Simulation summary

- LuRh6SbAs3 in P-6m2: DFT (PBEsol) formation energy -0.7 eV/atom
- SrY2Al2O7 in I4/mmm: r2SCAN meta-GGA formation energy -3.6 eV/atom
- double perovskite Ca2MnReO6: r2SCAN meta-GGA formation energy -2.5 eV/atom
- Ir2BeAl in P4/mmm: r2SCAN meta-GGA formation energy -0.8 eV/atom
- Na2SnGe2O7 in P-1: r2SCAN meta-GGA formation energy -1.9 eV/atom
- Ni3Be4 in P42/mnm: r2SCAN meta-GGA formation energy -0.1 eV/atom
- Na2TlTaTe4 in I-42m: r²SCAN+rVV10 formation energy -0.6 eV/atom
- NiFeO2F in Pnma: r²SCAN+rVV10 formation energy -1.7 eV/atom
- RbAlMo2O8 in P-3m1: r2SCAN meta-GGA formation energy -2.4 eV/atom
- BaIr in Cmcm, no spin: r2SCAN meta-GGA formation energy -0.3 eV/atom
- LiRhTl2 in Fm-3m: DFT (PBEsol) formation energy -0.1 eV/atom
- Ti6PbBi3 in R3m: r2SCAN meta-GGA formation energy -0.2 eV/atom